Calculated properties

a-InGaZnO4 (low density, 5.53 g/cc), In atom (neighbours O at 2.09, 2.15, 2.16 and 2.16 Å; nearest metal Zn at 2.91 Å; 1.85 Å from the defect) with the most spin in its sphere at an O vacancy (charge +1; the missing O was bonded to 3 In and 1 Zn; nearest metals In at 1.9 Å, Zn at 2.2 Å, In at 2.5 Å, In at 2.8 Å and In at 2.9 Å) by r²SCAN (remark: a learned potential made the glass; this form is never the stable one in HSE06) => net s spin on the atom (in its PAW sphere) 0.076 electrons, net p spin on the atom (in its PAW sphere) 0.058 electrons, net d spin on the atom (in its PAW sphere) 0.013 electrons